Simulation summary

P-type carriers in warwickite MgScO(BO3) was studied in HSE06+SOC, where its thermoelectric power (TEP) at 300 K with doping of 1e+18 per cubic centimetre equals 693 μV/K, its thermoelectric power (TEP) at 300 K with doping of 1e+19 per cubic centimetre equals 495 μV/K, its thermoelectric power (TEP) at 300 K with doping of 1e+20 per cubic centimetre equals 298 μV/K and its thermoelectric power (TEP) at 300 K with doping of 1e+21 per cubic centimetre equals 109 μV/K.
P-type carriers in ordered W0.5Mo0.5Se2 (Cmm2, #35) was studied in r2SCAN+SOC (remark: The undoped crystal's own electrons and holes change the coefficient by 10 μV/K or more up to 10¹⁸ per cm³ at 900 K, and the second set's often at heavier doping and lower temperature too. Those values hang on the gap, and on giving electrons and holes the same relaxation time. r2SCAN usually makes a gap too narrow. HSE06 gives these bands a gap of 1.43 eV), where its thermoelectric power (TEP) at 300 K with doping of 1e+18 per cubic centimetre equals 489 μV/K, its thermoelectric power (TEP) at 300 K with doping of 1e+19 per cubic centimetre equals 294 μV/K, its thermoelectric power (TEP) at 300 K with doping of 1e+20 per cubic centimetre equals 125 μV/K and its thermoelectric power (TEP) at 300 K with doping of 1e+21 per cubic centimetre equals 47 μV/K.
Within r2SCAN+SOC, p-type carriers in half-Heusler FeTiTe (remark: The undoped crystal's own electrons and holes change the coefficient by 10 μV/K or more up to 10¹⁸ per cm³ at 900 K, and the second set's often at heavier doping and lower temperature too. Those values hang on the gap, and on giving electrons and holes the same relaxation time. r2SCAN usually makes a gap too narrow) is found to have a thermoelectric power (TEP) at 300 K with doping of 1e+18 per cubic centimetre of 696 μV/K, a thermoelectric power (TEP) at 300 K with doping of 1e+19 per cubic centimetre of 498 μV/K, a thermoelectric power (TEP) at 300 K with doping of 1e+20 per cubic centimetre of 303 μV/K and a thermoelectric power (TEP) at 300 K with doping of 1e+21 per cubic centimetre of 129 μV/K.
Within r2SCAN+SOC, p-type carriers in SC16 GaAs (remark: The undoped crystal's own electrons and holes change the coefficient by 10 μV/K or more up to 10¹⁹ per cm³ at 300 K, up to 10¹⁹ at 600 K and up to 10²⁰ at 900 K, and the second set's often at heavier doping and lower temperature too. Those values, of which some even have their sign reversed, hang on the gap, and on giving electrons and holes the same relaxation time. r2SCAN can close a real gap) is found to have a thermoelectric power (TEP) at 300 K with doping of 1e+18 per cubic centimetre of -46 μV/K, a thermoelectric power (TEP) at 300 K with doping of 1e+19 per cubic centimetre of 145 μV/K, a thermoelectric power (TEP) at 300 K with doping of 1e+20 per cubic centimetre of 86 μV/K and a thermoelectric power (TEP) at 300 K with doping of 1e+21 per cubic centimetre of 29 μV/K.
P-type carriers in RbGaCl4 (Pnma, #62) was studied in r2SCAN+SOC (remark: The holes are so heavy that they may hop rather than move in bands, which the calculation assumes), where its thermoelectric power (TEP) at 300 K with doping of 1e+18 per cubic centimetre equals 725 μV/K, its thermoelectric power (TEP) at 300 K with doping of 1e+19 per cubic centimetre equals 526 μV/K, its thermoelectric power (TEP) at 300 K with doping of 1e+20 per cubic centimetre equals 328 μV/K and its thermoelectric power (TEP) at 300 K with doping of 1e+21 per cubic centimetre equals 132 μV/K.
Within r2SCAN+SOC, p-type carriers in ordered Mg0.5Zn0.5Se (Pmc21, #26) is found to have a thermoelectric power (TEP) at 300 K with doping of 1e+18 per cubic centimetre of 553 μV/K, a thermoelectric power (TEP) at 300 K with doping of 1e+19 per cubic centimetre of 357 μV/K, a thermoelectric power (TEP) at 300 K with doping of 1e+20 per cubic centimetre of 174 μV/K and a thermoelectric power (TEP) at 300 K with doping of 1e+21 per cubic centimetre of 52 μV/K.
Within r2SCAN+SOC, holes in Ag2MgGeTe4 (I-42m) (remark: The undoped crystal's own electrons and holes change the coefficient by 10 μV/K or more up to 10¹⁸ per cm³ at 300 K, up to 10¹⁹ at 600 K and up to 10²⁰ at 900 K, and the second set's often at heavier doping and lower temperature too. Those values, of which some even have their sign reversed, hang on the gap, and on giving electrons and holes the same relaxation time. r2SCAN usually makes a gap too narrow. HSE06 gives these bands a gap of 0.60 eV) is found to have a thermoelectric power (TEP) at 300 K with doping of 1e+18 per cubic centimetre of 372 μV/K, a thermoelectric power (TEP) at 300 K with doping of 1e+19 per cubic centimetre of 219 μV/K, a thermoelectric power (TEP) at 300 K with doping of 1e+20 per cubic centimetre of 107 μV/K and a thermoelectric power (TEP) at 300 K with doping of 1e+21 per cubic centimetre of 42 μV/K.
Holes in TlIn3F10 (Pmma) was studied in HSE06+SOC, where its thermoelectric power (TEP) at 300 K with doping of 1e+18 per cubic centimetre equals 709 μV/K, its thermoelectric power (TEP) at 300 K with doping of 1e+19 per cubic centimetre equals 511 μV/K, its thermoelectric power (TEP) at 300 K with doping of 1e+20 per cubic centimetre equals 313 μV/K and its thermoelectric power (TEP) at 300 K with doping of 1e+21 per cubic centimetre equals 121 μV/K.
Within HSE06+SOC, p-type carriers in Tl2Te3 (C2/c, #15) is found to have a thermoelectric power (TEP) at 300 K with doping of 1e+18 per cubic centimetre of 466 μV/K, a thermoelectric power (TEP) at 300 K with doping of 1e+19 per cubic centimetre of 274 μV/K, a thermoelectric power (TEP) at 300 K with doping of 1e+20 per cubic centimetre of 128 μV/K and a thermoelectric power (TEP) at 300 K with doping of 1e+21 per cubic centimetre of 61 μV/K.
Within HSE06+SOC, conduction electrons in CdIn2SnAs4 (I-42m, #121) is found to have a thermoelectric power (TEP) at 300 K with doping of 1e+18 per cubic centimetre of -90 μV/K and a thermoelectric power (TEP) at 300 K with doping of 1e+19 per cubic centimetre of -32 μV/K.
P-type carriers in CaAg6F8 (R-3, #148) was studied in r2SCAN+SOC (remark: The undoped crystal's own electrons and holes change the coefficient by 10 μV/K or more up to 10¹⁸ per cm³ at 600 K and up to 10¹⁹ at 900 K, and the second set's often at heavier doping and lower temperature too. Those values, of which some even have their sign reversed, hang on the gap, and on giving electrons and holes the same relaxation time. r2SCAN usually makes a gap too narrow. HSE06 gives these bands a gap of 2.36 eV; The holes are so heavy that they may hop rather than move in bands, which the calculation assumes), where its thermoelectric power (TEP) at 300 K with doping of 1e+18 per cubic centimetre equals 790 μV/K, its thermoelectric power (TEP) at 300 K with doping of 1e+19 per cubic centimetre equals 592 μV/K, its thermoelectric power (TEP) at 300 K with doping of 1e+20 per cubic centimetre equals 393 μV/K and its thermoelectric power (TEP) at 300 K with doping of 1e+21 per cubic centimetre equals 194 μV/K.
Within r2SCAN+SOC, p-type carriers in CaSn5Te6 (C2/m, #12) (remark: The undoped crystal's own electrons and holes change the coefficient by 10 μV/K or more up to 10¹⁸ per cm³ at 600 K and up to 10¹⁹ at 900 K, and the second set's often at heavier doping and lower temperature too. Those values hang on the gap, and on giving electrons and holes the same relaxation time. r2SCAN usually makes a gap too narrow. HSE06 gives these bands a gap of 0.51 eV) is found to have a thermoelectric power (TEP) at 300 K with doping of 1e+18 per cubic centimetre of 238 μV/K, a thermoelectric power (TEP) at 300 K with doping of 1e+19 per cubic centimetre of 156 μV/K, a thermoelectric power (TEP) at 300 K with doping of 1e+20 per cubic centimetre of 95 μV/K and a thermoelectric power (TEP) at 300 K with doping of 1e+21 per cubic centimetre of 39 μV/K.
Within HSE06, conduction electrons in Dy2O2(CN2) (P-3m1, #164) is found to have a thermoelectric power (TEP) at 300 K with doping of 1e+18 per cubic centimetre of -455 μV/K, a thermoelectric power (TEP) at 300 K with doping of 1e+19 per cubic centimetre of -262 μV/K, a thermoelectric power (TEP) at 300 K with doping of 1e+20 per cubic centimetre of -100 μV/K and a thermoelectric power (TEP) at 300 K with doping of 1e+21 per cubic centimetre of -35 μV/K.
P-type carriers in TmP (Fm-3m, #225) was studied in r2SCAN+SOC (remark: The undoped crystal's own electrons and holes change the coefficient by 10 μV/K or more up to 10²¹ per cm³ at 300 K, up to 10²¹ at 600 K and up to 10²¹ at 900 K, and the second set's often at heavier doping and lower temperature too. Those values, of which some even have their sign reversed, hang on the overlap, and on giving electrons and holes the same relaxation time. r2SCAN can close a real gap. In the DFT code and without spin-orbit coupling, HSE06 gives these bands no gap), where its thermoelectric power (TEP) at 300 K with doping of 1e+18 per cubic centimetre equals -5 μV/K, its thermoelectric power (TEP) at 300 K with doping of 1e+19 per cubic centimetre equals -5 μV/K, its thermoelectric power (TEP) at 300 K with doping of 1e+20 per cubic centimetre equals -4 μV/K and its thermoelectric power (TEP) at 300 K with doping of 1e+21 per cubic centimetre equals 8 μV/K.
P-type carriers in RbGaH2AsO4F3 (C2/c, #15) was studied in HSE06+SOC (remark: The holes are so heavy that they may hop rather than move in bands, which the calculation assumes), where its thermoelectric power (TEP) at 300 K with doping of 1e+18 per cubic centimetre equals 784 μV/K, its thermoelectric power (TEP) at 300 K with doping of 1e+19 per cubic centimetre equals 586 μV/K, its thermoelectric power (TEP) at 300 K with doping of 1e+20 per cubic centimetre equals 387 μV/K and its thermoelectric power (TEP) at 300 K with doping of 1e+21 per cubic centimetre equals 189 μV/K.
Within r2SCAN+SOC, electrons in KGeON (Pca21) is found to have a thermoelectric power (TEP) at 300 K with doping of 1e+18 per cubic centimetre of -366 μV/K, a thermoelectric power (TEP) at 300 K with doping of 1e+19 per cubic centimetre of -179 μV/K and a thermoelectric power (TEP) at 300 K with doping of 1e+20 per cubic centimetre of -53 μV/K.
Holes in LaMgCuP2 (P3m1) was studied in r2SCAN+SOC (remark: The undoped crystal's own electrons and holes change the coefficient by 10 μV/K or more up to 10¹⁸ per cm³ at 600 K and up to 10¹⁹ at 900 K, and the second set's often at heavier doping and lower temperature too. Those values hang on the gap, and on giving electrons and holes the same relaxation time. r2SCAN usually makes a gap too narrow. HSE06 gives these bands a gap of 1.03 eV), where its thermoelectric power (TEP) at 300 K with doping of 1e+18 per cubic centimetre equals 494 μV/K, its thermoelectric power (TEP) at 300 K with doping of 1e+19 per cubic centimetre equals 299 μV/K, its thermoelectric power (TEP) at 300 K with doping of 1e+20 per cubic centimetre equals 126 μV/K and its thermoelectric power (TEP) at 300 K with doping of 1e+21 per cubic centimetre equals 45 μV/K.
Electrons in YScN2 (P4/mmm) was studied in HSE06+SOC, where its thermoelectric power (TEP) at 300 K with doping of 1e+18 per cubic centimetre equals -451 μV/K, its thermoelectric power (TEP) at 300 K with doping of 1e+19 per cubic centimetre equals -256 μV/K, its thermoelectric power (TEP) at 300 K with doping of 1e+20 per cubic centimetre equals -94 μV/K and its thermoelectric power (TEP) at 300 K with doping of 1e+21 per cubic centimetre equals -23 μV/K.
Within HSE06+SOC, p-type carriers in GeSb2Te4 (R3m, #160) is found to have a thermoelectric power (TEP) at 300 K with doping of 1e+18 per cubic centimetre of 20 μV/K, a thermoelectric power (TEP) at 300 K with doping of 1e+19 per cubic centimetre of 51 μV/K, a thermoelectric power (TEP) at 300 K with doping of 1e+20 per cubic centimetre of 51 μV/K and a thermoelectric power (TEP) at 300 K with doping of 1e+21 per cubic centimetre of 16 μV/K.
P-type carriers in Zn2Ga2O5 (R3m, #160) was studied in HSE06+SOC, where its thermoelectric power (TEP) at 300 K with doping of 1e+18 per cubic centimetre equals 719 μV/K, its thermoelectric power (TEP) at 300 K with doping of 1e+19 per cubic centimetre equals 521 μV/K, its thermoelectric power (TEP) at 300 K with doping of 1e+20 per cubic centimetre equals 324 μV/K and its thermoelectric power (TEP) at 300 K with doping of 1e+21 per cubic centimetre equals 131 μV/K.
Within r2SCAN+SOC, electrons in AuAlSe2 (P42/m) is found to have a thermoelectric power (TEP) at 300 K with doping of 1e+18 per cubic centimetre of -566 μV/K, a thermoelectric power (TEP) at 300 K with doping of 1e+19 per cubic centimetre of -370 μV/K, a thermoelectric power (TEP) at 300 K with doping of 1e+20 per cubic centimetre of -187 μV/K and a thermoelectric power (TEP) at 300 K with doping of 1e+21 per cubic centimetre of -62 μV/K.
Within r2SCAN+SOC, conduction electrons in CuPtRhS4 (Imma, #74) (remark: The undoped crystal's own electrons and holes change the coefficient by 10 μV/K or more up to 10¹⁸ per cm³ at 600 K and up to 10¹⁹ at 900 K, and the second set's often at heavier doping and lower temperature too. Those values hang on the gap, and on giving electrons and holes the same relaxation time. r2SCAN usually makes a gap too narrow. HSE06 gives these bands a gap of 1.32 eV) is found to have a thermoelectric power (TEP) at 300 K with doping of 1e+18 per cubic centimetre of -535 μV/K, a thermoelectric power (TEP) at 300 K with doping of 1e+19 per cubic centimetre of -338 μV/K, a thermoelectric power (TEP) at 300 K with doping of 1e+20 per cubic centimetre of -159 μV/K and a thermoelectric power (TEP) at 300 K with doping of 1e+21 per cubic centimetre of -56 μV/K.
Conduction electrons in Sr3BN3 (P4/mmm, #123) was studied in HSE06+SOC, where its thermoelectric power (TEP) at 300 K with doping of 1e+18 per cubic centimetre equals -359 μV/K, its thermoelectric power (TEP) at 300 K with doping of 1e+19 per cubic centimetre equals -173 μV/K and its thermoelectric power (TEP) at 300 K with doping of 1e+20 per cubic centimetre equals -51 μV/K.
Within r2SCAN+SOC, p-type carriers in monoclinic double perovskite Sr2CaMoO6 (remark: The holes are so heavy that they may hop rather than move in bands, which the calculation assumes) is found to have a thermoelectric power (TEP) at 300 K with doping of 1e+18 per cubic centimetre of 815 μV/K, a thermoelectric power (TEP) at 300 K with doping of 1e+19 per cubic centimetre of 616 μV/K, a thermoelectric power (TEP) at 300 K with doping of 1e+20 per cubic centimetre of 418 μV/K and a thermoelectric power (TEP) at 300 K with doping of 1e+21 per cubic centimetre of 219 μV/K.